First-principles data

crystal, space group, functional, result
PoSeS, P21/m, r2SCAN+rVV10, m_e* along b 0.11 m₀; m_e* at 2° from c 0.12 m₀; conduction-band effective mass 2° off the bc-plane normal 0.49 m₀
FeSe2O5, C2/c, r2SCAN+U, m_e* at 16° from c 2.5 m₀; m_e* along b 6.9 m₀; conduction-band effective mass 16° off the bc-plane normal 7.7 m₀